Computed values

compound	theory	Mg-Si distance to the leaving ligand in the reactant [Å]	total Wiberg-Mayer bond order to the leaving ligand	relaxed force constant of the bond that breaks [N/m]	Bader charge on the leaving ligand in the reactant [e]	electronic dissociation energy to unrelaxed fragments [kJ/mol]
gas-phase reaction Mg(SiMe3)Cl → MgCl + SiMe3	PBE0-D3(BJ)	2.585	0.70	93	-0.59	231